CoGa3 (P42/mnm), (100) surface, ending in CoGa2 over CoGa2
functional: r2SCAN
work function Φ: 4.2 eV